[a mean-field microkinetic model on optB88-vdW//rev-vdW-DF2 (worse than guessing on published processes)] thermal ALD of Ni2Al3 on Al-terminated Ni2Al3(10-11) from Ni(iPr-dad)2, then Al(CH3)3, then H2, doses: 10 Pa for 2 s then 100 Pa for 10 s then 100 Pa for 10 s, with 5 s purges, iPr-dad: 1,4-diisopropyl-1,4-diazabutadiene (remark: this model missed its lab check; the precursor already loosens a ligand as it lands; the model has no sink for the precursor's carbon, so any that stays limits growth; saturation is unsure, as dense layers rebuild the surface; no growth of Ni2Al3, with solid C favoured; that may be false, as this functional puts deposition too far uphill): net Al growth per cycle (200 °C) = 0.00 atoms/nm², net Ni growth per cycle (200 °C) = 0.00 atoms/nm², net Al growth per cycle (300 °C) = 0.00 atoms/nm², net Ni growth per cycle (300 °C) = 0.00 atoms/nm²
[DFT-r2SCAN] 4H-SiC (space group P63mc), Mg on Si's site next to interstitial F, on the hexagonal site of Si, net spin 0 μB at charge -1 and 1 μB at charge -2, in a metastable form at charge -1 (remark: one charge is never the lowest (negative U)): mass-weighted displacement ΔQ between the charge states (-1/-2) = 9.29 amu^½ Å, largest displacement of an atom between the charge states (-1/-2) = 1.95 Å
[r²SCAN ΔSCF on r²SCAN+rVV10 geometries] diamond(100)-2×1, clean, symmetric-dimer model, S atom (in C2H5S; bonded to C, and to C of the surface) of reacted EtSH (split into C2H5S (on C) and H (on C)), 0.99 nm⁻² coverage (remark: not checked against measurements; other products may be lower): core-level S 2p3/2 binding-energy shift (relative to S bonded to H and C in gaseous EtSH) = -1.07 eV, initial-state part of the S 2p3/2 shift (relative to S bonded to H and C in gaseous EtSH) = 1.09 eV, final-state (screening) part of the S 2p3/2 shift (relative to S bonded to H and C in gaseous EtSH) = -2.16 eV
[DFT-PBEsol] scandium trialuminide (space group #221), P randomly substituted for Al, defect-to-lattice-site ratio 5.8:100, corresponding to 8% of the aluminum positions: density of states at the Fermi level = 0.36 states/(eV atom)
[PBEsol ΔSCF on r²SCAN+rVV10 geometries] hydroxylated bixbyite In2O3(111) surface with 3.4 bridging OH groups per nm², C atom (in C9H17N2Zr; bonded to H, 2 C and Zr; one of 5 alike) of the adsorbed product of the step O-H* + ZrCp(NMe2)3 → O-Zr(C5H5)(NMe2)2* + HNMe2, 0.56 nm⁻² coverage (remark: not checked against measurements; the product may have lower forms): core-level C 1s binding-energy shift (relative to C bonded to H, 2 C and Zr in gaseous ZrCp(NMe2)3) = -0.36 eV
[transition-state theory with Eckart tunneling on PW6B95-D3(BJ)//ωB97X-D3(BJ)] gas-phase addition Ta((CH3)3CN)(N(CH3)2)3 + BCl3 → Ta(BCl2NC(CH3)3)(N(CH3)2)3Cl (remark: not checked against measurements; a lower saddle may exist; overstated, as the saddle lies below the reactants; may be far slower at low pressure): log10 of the rate constant in cm³ molecule⁻¹ s⁻¹ (100 °C, high-pressure limit) = -14.8, log10 of the rate constant in cm³ molecule⁻¹ s⁻¹ (200 °C, high-pressure limit) = -15.0, log10 of the rate constant in cm³ molecule⁻¹ s⁻¹ (300 °C, high-pressure limit) = -15.1, log10 of the rate constant in cm³ molecule⁻¹ s⁻¹ (400 °C, high-pressure limit) = -15.1
[DFT-r2SCAN] an extra Ag atom in amorphous Ni50Ta50, relaxed from the largest voids, mean over sites (remark: a learned potential made the glass): Bader charge of Ag (at rest) = -0.69 e, Bader volume of Ag (at rest) = 17.4 Å³, magnetic moment of Ag (at rest) = 0 μB, distance from Ag to its nearest atom (at rest) = 2.52 Å
[optB88-vdW//rev-vdW-DF2] Br transfer to the surface (TiBr4* → TiBr3* + Br*) on the Al-terminated Al3Ti(110) slab with a preadsorbed H layer of 17.1 atoms nm⁻², lateral cell area: 1.4 nm² (remark: the same calculation in rev-vdW-DF2 missed its lab check on clean surfaces' barriers; the layer rearranges into a higher form than its reference, and a lower one may exist; the search may have missed a lower arrangement of the layer; it binds differently on the clean surface; the clean surface's value is doubtful): energy of the transition state less that on the clean surface, both relative to the gas = 1.18 eV